We ran r²SCAN+rVV10 on C4H6N7NaO2 (P21/c) and found that its b-axis electron effective mass is 6.2 mₑ, its effective mass of electrons along the ab-plane normal is 6.6 mₑ and its electron mass parallel to the a-axis is 22 mₑ.